Simulation summary

At the r²SCAN level, Pd4Te (Fdd2) shows a V/N of 16.6 Å3/atom.
At the r²SCAN level, orthorhombic Fe2MgY (Pmma) shows a V/N of 19.1 Å3/atom.
According to r²SCAN, tetragonal Fe4NiPt2 (I4/mmm) has a V/N of 13.0 Å3/atom.
At the r2SCAN+U level, hexagonal CuFeLu2O5 (P-6m2) shows a V/N of 13.2 Å3/atom.
At the r²SCAN level, tetragonal CSrTi (P4/nmm) shows a V/N of 26.2 Å3/atom.
According to r2SCAN+rVV10, SbSiTe4 (P-3) has a V/N of 32.4 Å3/atom.
According to r²SCAN, monoclinic BBe2NO6 (P21) has a V/N of 10.7 Å3/atom.
At the r²SCAN level, BaZnSb2O5 (Pbcm) shows a V/N of 20.1 Å3/atom.